RbOsF6 (space group R-3m)
functional: SCAN
total magnetic moment per atom: 0.38 μB per atom

Ca1 F2 (space group Fm-3m)
functional: HSE06+BSE
lowest direct exciton binding energy: 1.317 eV
lowest bright exciton energy: 8.380 eV
n_BSE(589 nm): 1.573
experiment: exciton binding energy 1 eV (single crystal, from exciton peak to conduction band bottom, spectra accuracy about 0.6 eV, X-ray emission/quantum yield spectra), refractive index 1.434 (fluorspar, at 589 nm)